[PET-OMat-S+D3(BJ) (machine-learned potential)] Ga2Te5 (Cmc21) (remark: without LO-TO splitting): top zone-centre optical mode = 240 cm⁻¹
[Vashishta (force field)] zinc-blende InP (F-43m), +1.8% shear strain between [001] and [110]: lowest q = 0 optical phonon frequency ν_opt (minus sign if imaginary) = 318.5 cm⁻¹
[MACE-MPA-0 (machine-learned potential)] Al5Y (P4/mmm): E_f = -0.14 eV atom⁻¹
[TASK] Mg2SnZn2Te5 (Imm2), on the lattice of Cd2SnZn2Te5: calculated band gap = 1.95 eV
[PET-OMat-S (machine-learned potential)] Ti3MoRu2 (P4/mmm): stiffness matrix element C44 = 58.96 GPa, Hill-averaged Poisson ratio = 0.334, vL (polycrystal) = 5.997 km s⁻¹, vt (polycrystal) = 2.995 km s⁻¹, Debye temperature from elastic constants = 405.5 K
[GGA-PBEsol] SrCu2O3 (Pmmn), -1.5% [001] uniaxial strain, lateral dimensions fixed: lowest q = 0 optical phonon frequency ν_opt (minus sign if imaginary) = 32.83 cm⁻¹
[r²SCAN] InGa3P2As2 (P3m1), at 2 GPa: average volume per atom = 22.3 Å³ per atom
[HISS] In3AlPAs3 (R3m): average volume per atom = 25.8 Å³ per atom
[r²SCAN] Cu3AuInSn (P3m1): E_f = 0.08 eV atom⁻¹
[PBEsol+SOC] YScAl4 (F-43m): density of states N(E) averaged over approximately EF ± 0.2 eV = 0.641 states/eV per atom
[G0W0+BSE] silica (P6_322), +3.38% shear deformation between [11-20] and [1-100]: binding energy of the first direct exciton = 1.482 eV, n(589 nm) with excitonic effects = 1.491; vs experiment: unstrained SiO2 (quartz, P3121): refractive index = 1.553 (at 589.3 nm, 293 K); unstrained SiO2 (α-quartz, P3121): exciton binding energy = 0.6 eV (single crystal, approximate, absorption edge minus first exciton peak)
[r²SCAN] Ta2Ti4CN2 (C2): density = 8.577 g/cc, mean nearest-neighbor separation = 2.106 Å, a-axis lattice constant = 5.233 Å, b-axis length = 9.130 Å, c = 4.809 Å, lattice parameter β (conventional cell) = 90.80 deg
[r²SCAN] AgPS (Pnma), (001) biaxial strain, ε = +2.4%: average volume per atom = 21.3 Å³ per atom
[HSE06+D3] HHgCl3 (P-1), at 1.5 GPa: distance from Cl to its farthest first-shell neighbor = 2.348 Å, ΔV/V = -13.78 %
[MACE-MPA-0 (machine-learned potential)] La2AlSi (Amm2) (remark: without LO-TO splitting): top zone-centre optical mode = 285 cm⁻¹
[GGA-PBEsol] CsSrBiBr6 (P312): calculated band gap = 3.60 eV